According to PBE+D3(BJ), a two-dimensional structure of HfSTe (2L, θ = 180°, Te atop Te) has a work function Φ of 4.80 eV.
According to rev-vdW-DF2, a two-dimensional structure of iron diiodide has a work function Φ of 5.14 eV.
According to LDA, a two-dimensional structure of vanadium(IV) sulfide (2L, parallel, top-layer S over bottom-layer V) (remark: doubtful) has a work function Φ of 6.31 eV.
At the PBE+D2 level, a two-dimensional structure of zirconium(I) chloride (2L, θ = 180°, Cl atop Cl) shows a work function Φ of 3.89 eV.
According to PBEsol, a two-dimensional structure of CdSiSeTe2 (2L, θ = 180°, Te atop Te) (remark: doubtful) has a work function Φ of 4.47 eV.
According to r2SCAN+D3(BJ), a sheet of Al2GeI2 (two layers, parallel, I over Ge) has a work function Φ of 4.49 eV.
At the r2SCAN+rVV10 level, a two-dimensional structure of carbon (untwisted bilayer, C facing a hollow of the other layer) (remark: doubtful) shows a work function Φ of 4.32 eV.
At the LDA level, a sheet of VSSe (two layers, parallel, Se over V) (remark: doubtful) shows a work function Φ of 5.73 eV.